Calculated properties

## Mg2TiPt3 [P4/mmm]
r2SCAN results
3d orbital population per Ti atom (occupied states): 2.8
centre of gravity of the occupied Ti 3d states with respect to the Fermi energy: -2.47 eV
5d orbital population per Pt atom (occupied states): 9.2
centre of gravity of the occupied Pt 5d states with respect to the Fermi energy: -3.74 eV

## Sc4SiSe2 [Cmcm]
r2SCAN results
3d orbital population per Sc atom (occupied states): 1.9
centre of gravity of the occupied Sc 3d states with respect to the Fermi energy: -2.24 eV
3p orbital population per Si atom (occupied states): 3.5
centre of gravity of the occupied Si 3p states with respect to the Fermi energy: -2.30 eV
4p orbital population per Se atom (occupied states): 4.7
centre of gravity of the occupied Se 4p states with respect to the Fermi energy: -5.11 eV

## NASICON-type KZr2(AsO4)3
r2SCAN results
3p orbital population per K atom (occupied states): 6.0
occupied K 3p band centre relative to the VBM: -10.97 eV
4d orbital population per Zr atom (occupied states): 1.7
occupied Zr 4d band centre relative to the VBM: -3.30 eV
4s orbital population per As atom (occupied states): 0.5
occupied As 4s band centre relative to the VBM: -8.25 eV

## KVS3 [P21/m]
r²SCAN+rVV10 results
3p orbital population per K atom (occupied states): 6.0
centre of gravity of the occupied K 3p states with respect to the Fermi energy: -13.29 eV
3d orbital population per V atom (occupied states): 3.7
centre of gravity of the occupied V 3d states with respect to the Fermi energy: -3.04 eV
3p orbital population per S atom (occupied states): 4.6
centre of gravity of the occupied S 3p states with respect to the Fermi energy: -2.57 eV

## BaPtAuAl5 [Imm2]
r2SCAN results
3p orbital population per Al atom (occupied states): 2.3
centre of gravity of the occupied Al 3p states with respect to the Fermi energy: -3.58 eV

## BaRh5Sb2 [Immm]
r2SCAN results
5p orbital population per Ba atom (occupied states): 5.9
centre of gravity of the occupied Ba 5p states with respect to the Fermi energy: -13.12 eV
4d orbital population per Rh atom (occupied states): 8.5
centre of gravity of the occupied Rh 4d states with respect to the Fermi energy: -2.14 eV
5s orbital population per Sb atom (occupied states): 1.5
centre of gravity of the occupied Sb 5s states with respect to the Fermi energy: -10.33 eV

## Tb2Fe3Si5 [P4/mnc]
r2SCAN results
5d orbital population per Tb atom (occupied states): 2.5
centre of gravity of the occupied Tb 5d states with respect to the Fermi energy: -3.11 eV
3d orbital population per Fe atom (occupied states): 7.1
centre of gravity of the occupied Fe 3d states with respect to the Fermi energy: -1.90 eV
3p orbital population per Si atom (occupied states): 2.8
centre of gravity of the occupied Si 3p states with respect to the Fermi energy: -3.97 eV

## Ni2ZnGe [P4/mmm]
r2SCAN results
3d orbital population per Ni atom (occupied states): 9.0
centre of gravity of the occupied Ni 3d states with respect to the Fermi energy: -2.10 eV
3d orbital population per Zn atom (occupied states): 10
centre of gravity of the occupied Zn 3d states with respect to the Fermi energy: -7.78 eV
4s orbital population per Ge atom (occupied states): 1.5
centre of gravity of the occupied Ge 4s states with respect to the Fermi energy: -9.93 eV

## AgCuF3 [C2/m]
r²SCAN+U results
4d orbital population per Ag atom (occupied states): 9.9
occupied Ag 4d band centre relative to the VBM: -1.29 eV
3d orbital population per Cu atom (occupied states): 9.1
occupied Cu 3d band centre relative to the VBM: -3.91 eV
2p orbital population per F atom (occupied states): 5.7
occupied F 2p band centre relative to the VBM: -4.22 eV

## ZrCuGaGe [P4/nmm]
r2SCAN results
4d orbital population per Zr atom (occupied states): 3.2
centre of gravity of the occupied Zr 4d states with respect to the Fermi energy: -2.25 eV
3d orbital population per Cu atom (occupied states): 9.7
centre of gravity of the occupied Cu 3d states with respect to the Fermi energy: -3.48 eV
4s orbital population per Ga atom (occupied states): 1.1
centre of gravity of the occupied Ga 4s states with respect to the Fermi energy: -5.95 eV

## BaCuAl [P2_13]
r2SCAN results
5p orbital population per Ba atom (occupied states): 6.0
centre of gravity of the occupied Ba 5p states with respect to the Fermi energy: -13.88 eV
3d orbital population per Cu atom (occupied states): 9.8
centre of gravity of the occupied Cu 3d states with respect to the Fermi energy: -3.21 eV
3p orbital population per Al atom (occupied states): 2.9
centre of gravity of the occupied Al 3p states with respect to the Fermi energy: -1.67 eV

## La3Pd4Si2 [C2/m]
r2SCAN results
3p orbital population per Si atom (occupied states): 2.9
centre of gravity of the occupied Si 3p states with respect to the Fermi energy: -2.44 eV

## Fe6NiIr [Cmmm]
r2SCAN results
3d orbital population per Fe atom (occupied states): 6.7
centre of gravity of the occupied Fe 3d states with respect to the Fermi energy: -2.90 eV
3d orbital population per Ni atom (occupied states): 8.7
centre of gravity of the occupied Ni 3d states with respect to the Fermi energy: -3.18 eV
5d orbital population per Ir atom (occupied states): 8.1
centre of gravity of the occupied Ir 5d states with respect to the Fermi energy: -3.62 eV

## HfFeB3 [Cmcm]
r2SCAN results
5d orbital population per Hf atom (occupied states): 3.1
centre of gravity of the occupied Hf 5d states with respect to the Fermi energy: -4.21 eV
3d orbital population per Fe atom (occupied states): 6.7
centre of gravity of the occupied Fe 3d states with respect to the Fermi energy: -2.60 eV
2p orbital population per B atom (occupied states): 2.6
centre of gravity of the occupied B 2p states with respect to the Fermi energy: -4.86 eV

## Ca2Ir4AlSi3 [P-4m2]
r2SCAN results
5d orbital population per Ir atom (occupied states): 8.3
centre of gravity of the occupied Ir 5d states with respect to the Fermi energy: -3.35 eV
3p orbital population per Al atom (occupied states): 2.1
centre of gravity of the occupied Al 3p states with respect to the Fermi energy: -4.26 eV
3p orbital population per Si atom (occupied states): 2.9
centre of gravity of the occupied Si 3p states with respect to the Fermi energy: -4.36 eV

## CaSO4·2H2O [C2/c]
r²SCAN+rVV10 results
1s orbital population per H atom (occupied states): 0.3
occupied H 1s band centre relative to the VBM: -6.24 eV
3p orbital population per S atom (occupied states): 1.2
occupied S 3p band centre relative to the VBM: -5.71 eV
2p orbital population per O atom (occupied states): 5.0
occupied O 2p band centre relative to the VBM: -2.59 eV

## ordered Hf0.5Ti0.5Mn [Fm-3m]
r2SCAN results
5d orbital population per Hf atom (occupied states): 3.2
centre of gravity of the occupied Hf 5d states with respect to the Fermi energy: -2.13 eV
3d orbital population per Ti atom (occupied states): 2.9
centre of gravity of the occupied Ti 3d states with respect to the Fermi energy: -1.47 eV
3d orbital population per Mn atom (occupied states): 5.8
centre of gravity of the occupied Mn 3d states with respect to the Fermi energy: -2.22 eV

## NbNiAl [Imma]
r2SCAN results
4d orbital population per Nb atom (occupied states): 4.3
centre of gravity of the occupied Nb 4d states with respect to the Fermi energy: -1.99 eV
3d orbital population per Ni atom (occupied states): 8.8
centre of gravity of the occupied Ni 3d states with respect to the Fermi energy: -2.30 eV
3p orbital population per Al atom (occupied states): 2.4
centre of gravity of the occupied Al 3p states with respect to the Fermi energy: -3.47 eV

## Er6Ni2Sn [Immm]
r2SCAN results
5p orbital population per Sn atom (occupied states): 3.1
centre of gravity of the occupied Sn 5p states with respect to the Fermi energy: -2.57 eV

## CuPd2Te4 [C2/m]
r2SCAN results
5p orbital population per Te atom (occupied states): 4.2
centre of gravity of the occupied Te 5p states with respect to the Fermi energy: -3.58 eV

## Sr3CrN4 [Pmn2_1]
r2SCAN results
3d orbital population per Cr atom (occupied states): 4.2
occupied Cr 3d band centre relative to the VBM: -3.21 eV
2p orbital population per N atom (occupied states): 4.4
occupied N 2p band centre relative to the VBM: -1.94 eV

## Ca2Au4Ga3Sn [P-4m2]
r2SCAN results
5d orbital population per Au atom (occupied states): 9.6
centre of gravity of the occupied Au 5d states with respect to the Fermi energy: -5.19 eV
4s orbital population per Ga atom (occupied states): 1.4
centre of gravity of the occupied Ga 4s states with respect to the Fermi energy: -6.52 eV
4p orbital population per Ga atom (occupied states): 2.6
centre of gravity of the occupied Ga 4p states with respect to the Fermi energy: -3.21 eV

## Rb2MoO3(SeO3) [Pnma]
r2SCAN results
4p orbital population per Rb atom (occupied states): 6.0
occupied Rb 4p band centre relative to the VBM: -8.49 eV
4d orbital population per Mo atom (occupied states): 3.4
occupied Mo 4d band centre relative to the VBM: -3.69 eV
4p orbital population per Se atom (occupied states): 2.2
occupied Se 4p band centre relative to the VBM: -4.29 eV

## CaLa2YFe [P4/mmm]
r2SCAN results
5d orbital population per La atom (occupied states): 2.5
centre of gravity of the occupied La 5d states with respect to the Fermi energy: -1.35 eV
4f orbital population per La atom (occupied states): 0.2
centre of gravity of the occupied La 4f states with respect to the Fermi energy: -0.97 eV
4d orbital population per Y atom (occupied states): 1.9
centre of gravity of the occupied Y 4d states with respect to the Fermi energy: -1.17 eV